Computed values

## C18H28Br2 (P-1)
r2SCAN+rVV10 results
single-crystal elastic constant C45: 2.3 GPa
single-crystal elastic constant C46: -0.3 GPa
single-crystal elastic constant C56: 2.9 GPa

## Mn5Co2Sr9O21 (C2/c, #15)
r2SCAN+U results
single-crystal elastic constant C11: 190 GPa
single-crystal elastic constant C12: 66.0 GPa
single-crystal elastic constant C13: 59.5 GPa
single-crystal elastic constant C22: 189 GPa
single-crystal elastic constant C23: 60.1 GPa
single-crystal elastic constant C33: 282 GPa